Calculated properties

Hg2Sb2O7 (Fd-3m), (110) surface | r2SCAN meta-GGA (remark: may be polar) | surface formation energy: 1.52 J/m2
triclinic CuP15 (copper phosphide) (No. 2), (001) surface | r2SCAN meta-GGA | surface formation energy: 0.05 J/m2